{"formula": "lithium silver strontium arsenide (LiAg3Sr4As4)", "sg": "I-42m, tetragonal", "xc": "GGA-PBEsol", "transverse speed of sound in a polycrystal [km/s]": 2.316, "elastic Debye temperature [K]": 267.5}
{"formula": "beryllium zinc sulfide (BeZn3S4)", "sg": "P-43m, cubic", "xc": "PET-OMat-S+D3(BJ) (machine-learned potential)", "transverse speed of sound in a polycrystal [km/s]": 3.197, "elastic Debye temperature [K]": 405.6}
{"formula": "zirconium nickel silicide (ZrNiSi2)", "sg": "P4mm, tetragonal", "xc": "GGA-PBEsol", "transverse speed of sound in a polycrystal [km/s]": 3.234, "elastic Debye temperature [K]": 439.5}
{"formula": "ordered PdAl1.75In0.25", "sg": "P-43m, cubic", "xc": "PET-OMAD-S (machine-learned potential)", "transverse speed of sound in a polycrystal [km/s]": 2.429, "elastic Debye temperature [K]": 313.6}
{"formula": "InAsO4", "sg": "Cmcm, orthorhombic", "xc": "DFT-LDA", "transverse speed of sound in a polycrystal [km/s]": 2.729, "elastic Debye temperature [K]": 388.6}
{"formula": "ordered In0.75Al0.25As0.25Sb0.75", "sg": "Cm, monoclinic", "xc": "GGA-PBEsol", "transverse speed of sound in a polycrystal [km/s]": 2.081, "elastic Debye temperature [K]": 218.9}
{"formula": "AgIrCaBaN", "sg": "Imma, orthorhombic", "xc": "MACE-MPA-0 (machine-learned potential)", "transverse speed of sound in a polycrystal [km/s]": 1.904, "elastic Debye temperature [K]": 221.4}
{"formula": "ordered Zn0.75Cd0.25O", "sg": "P-43m, cubic", "xc": "PET-MAD-S 1.6 (machine-learned potential)", "transverse speed of sound in a polycrystal [km/s]": 2.274, "elastic Debye temperature [K]": 327.5}
{"formula": "silver palladium oxide (AgPdO2)", "sg": "Pmmm, orthorhombic", "xc": "GGA-PBEsol", "transverse speed of sound in a polycrystal [km/s]": 1.683, "elastic Debye temperature [K]": 239.8}
{"formula": "Zn2Hf2BiSb", "sg": "Imma", "xc": "PET-OMAD-S (machine-learned potential)", "transverse speed of sound in a polycrystal [km/s]": 1.897, "elastic Debye temperature [K]": 227.8}
{"formula": "TaTi2Mo9 intermetallic", "sg": "Immm, orthorhombic", "xc": "PET-OMat-S (machine-learned potential)", "transverse speed of sound in a polycrystal [km/s]": 2.799, "elastic Debye temperature [K]": 371.8}
{"formula": "CuPt3 intermetallic", "sg": "Pmmm, orthorhombic", "xc": "r2SCAN meta-GGA", "transverse speed of sound in a polycrystal [km/s]": 1.779, "elastic Debye temperature [K]": 245.2}
{"formula": "SnInI2Br", "sg": "Cm, monoclinic", "xc": "GGA-PBEsol", "transverse speed of sound in a polycrystal [km/s]": 1.102, "elastic Debye temperature [K]": 108.8}
{"formula": "TiV2Mo9 intermetallic", "sg": "Immm, orthorhombic", "xc": "PET-MAD-S 1.6 (machine-learned potential)", "transverse speed of sound in a polycrystal [km/s]": 3.043, "elastic Debye temperature [K]": 407.8}
{"formula": "hafnium aluminum boride (Hf3Al4B2)", "sg": "R32, rhombohedral", "xc": "optB88-vdW", "transverse speed of sound in a polycrystal [km/s]": 3.063, "elastic Debye temperature [K]": 408.1}
{"formula": "ordered Ga0.5Al0.5Sb0.75As0.25", "sg": "Pmm2, orthorhombic", "xc": "GGA-PBEsol", "transverse speed of sound in a polycrystal [km/s]": 2.545, "elastic Debye temperature [K]": 279.6}